Calculated properties

r²SCAN run on InGaZnO₄ in a low-density amorphous state at 4.75 g/cm³, Ga atom (bonded to 4 O; 3.83 Å from the defect) at an O vacancy holding one H (charge -1; as H on metal; the missing O was bonded to 2 In and 1 Ga; nearest metals Ga at 1.8 Å, In at 2.2 Å, Zn at 2.7 Å, Ga at 3.0 Å and In at 3.2 Å) (remark: not checked against measurements; a learned potential made the glass; it may ionize in a larger cell; metals trap two of the electrons, and in HSE06 such forms are almost never as stable as charge +1; without the cell's charged background, about 0.2 eV higher per unit of positive charge; with the core hole its sign may differ) finished: initial-state Ga 1s binding-energy shift (relative to its element's mean in the defect-free film) = -0.40 eV, initial-state Ga 1s binding-energy shift (relative to the same atom without the defect) = 0.13 eV